First-principles data

rhombohedral magnesium sulfide (#160), n-type carriers; HSE06 + SOC; maximum PF/τ at 300 K: 2.6 ×10¹⁰ W/(m K² s); maximum PF/τ at 600 K: 11 ×10¹⁰ W/(m K² s); maximum PF/τ at 900 K: 22 ×10¹⁰ W/(m K² s)